Crystal  Symmetry  System  Method  Remark  Result
hexagonal TaNb₄C₅  P6̄m2  -  r²SCAN  -  density of states within about 0.2 eV of the Fermi level 0.772 states/eV per atom
orthorhombic YSc₂Ga₂N₅  Imm2  +0.8% uniaxial strain along [001]  PET-OMAD-S+D3(BJ) (machine-learned potential)  -  volume 11.0 Å³/atom
monoclinic Sc₃AlN₄  C2/m  -2.4% biaxial strain in the (001) plane  GGA-PBEsol  -  volume 10.1 Å³/atom
orthorhombic TiNbAl₂  Pmmm  -  GGA-PBEsol  -  volume 16.0 Å³/atom
t-HfO₂  -  -2.4% biaxial strain in the (100) plane  GLLB-SC  doubtful  hole mass (harmonic mean over directions) 1.563 m_e
W2Mo2S5Se3  Pm  -  PBE+D3(BJ)  -  lattice constant a 5.533 Å; lattice constant b 3.200 Å; lattice constant c 12.44 Å; density 7.215 g/cm³; mean distance to the nearest neighbour 2.432 Å; β of the conventional cell 90.49 °
trigonal NiAgCu₂  P3̄m1  -  WC  -  volume 12.6 Å³/atom
hexagonal AgCu₃InBi  P6̄m2  -  PET-MAD-S 1.6 (machine-learned potential)  -  energy of formation 0.28 eV/atom